Calculated properties

[r2SCAN meta-GGA] LaNiIn4 (Cmcm): shear modulus = 36 GPa, elastic modulus (E) = 93 GPa
[r²SCAN+rVV10] Ba5Nb4O15 (P-3m1): shear modulus = 68 GPa, elastic modulus (E) = 173 GPa
[r2SCAN meta-GGA] Pd6Cd2B (Fm-3m): shear modulus = 47 GPa, elastic modulus (E) = 129 GPa
[r²SCAN+rVV10] wurtzite-stannite Cu2MgSiSe4: shear modulus = 25 GPa, elastic modulus (E) = 67 GPa
[r2SCAN meta-GGA] SmV2O6(IO3) (Pbcm): shear modulus = 38 GPa, elastic modulus (E) = 101 GPa
[r2SCAN meta-GGA] Ba3Zn2Sb4 (C2/m): shear modulus = 21 GPa, elastic modulus (E) = 52 GPa
[r²SCAN+rVV10] In2SiS3 (P-1): shear modulus = 9 GPa, elastic modulus (E) = 23 GPa
[r²SCAN+rVV10] Li2MgF4 (P4122): shear modulus = 35 GPa, elastic modulus (E) = 89 GPa